First-principles data

formula & system & functional & remark & activation barrier from the separately adsorbed reactants [eV] \\
\hline
the reaction Rh(acac)3* + H* → Rh(acac)2* + Hacac* on Rh(211) precovered with 10.1 H per nm² & 1.78 nm² cell, Hacac: acetylacetone (enol), acac: acetylacetonate & optB88-vdW//rev-vdW-DF2 & the same calculation in rev-vdW-DF2 missed its lab check on clean surfaces' barriers; the barrier may be too low, as DFT didn't follow the whole path; a lower path may have been missed; only an estimate, as no saddle converged & 1.90 \\
elementary step SiH4(ads) + Br(ads) → SiH3(ads) + HBr(ads) on tetragonal MoSi2(112) (Si termination) precovered with 6.5 Br nm⁻² & 1.24 nm² cell & RPBE//rev-vdW-DF2 & the surface itself rearranges; the layer has a lower arrangement that the search missed; the layer rearranges into a higher form than its reference, and a lower one may exist & 2.51 \\
the reaction Ni(tmeda)Cl* + Al(C2H5)3Cl* → Ni(tmeda)(C2H5)Cl* + Al(C2H5)2Cl* on Al-terminated NiAl(100) & tmeda: tetramethylethylenediamine & optB88-vdW//rev-vdW-DF2 & the same calculation in rev-vdW-DF2 missed its lab check; close to its periodic image, so may depend on the cell's size; a much lower path may exist; only an estimate, as no saddle converged; further bonds break past the saddle & 2.71 \\
step in which adsorbed H2O and adsorbed Cl react to give adsorbed HCl and adsorbed OH on Si/Ti-terminated Ti5Si3(0001) & - & RPBE//rev-vdW-DF2 & the program warned about an electronic state & 1.35 \\
reaction Ru(dmbd)(CO)3* + O* → Ru(CH3C(CH)C(CH2)CH3)(CO)3* + OH* on Ru(10-15) & dmbd: 2,3-dimethylbutadiene & rev-vdW-DF2 & this method missed its lab check; the barrier may be far too high, as the path may not begin at the reactant's lowest pose & 1.70 \\
surface reaction CH2CHCHCH(ads) + O(ads) → CH2CHCCH(ads) + OH(ads) on Ir(100) & - & r2SCAN+rVV10//rev-vdW-DF2 & the same calculation in rev-vdW-DF2 missed its lab check & 1.36 \\
the reaction Mo(CH2CHCH2)Cp(CO)2* + O* → Mo(CH2CHCH2)Cp(CO)* + CO2* on Mo(111) & - & optB88-vdW//rev-vdW-DF2 & the same calculation in rev-vdW-DF2 missed its lab check; the barrier may be far too high, as the path may not begin at the reactant's lowest pose; only an estimate, as no saddle converged & 1.81 \\
surface reaction CHCHCHCHCHO(ads) + O(ads) → CHCHCHCHCO(ads) + OH(ads) on Pt(111) & - & r2SCAN+rVV10//rev-vdW-DF2 & the same calculation in rev-vdW-DF2 missed its lab check & 1.38 \\